Computed values

ordered Sn$_{0.125}$Si$_{0.875}$ (P-43m, #215)
functional: HSE06
theoretical least direct gap: 0.71 eV